Calculations on CaPb4Se3S2 in Cm with HISS (remark: doubtful: it includes the strain energy of another functional's geometry) yield an energy of mixing ΔE_mix (reference states: CaPb₄S₅ and CaPb₄Se₅, both in space group I4/m) of 6.283 meV per atom.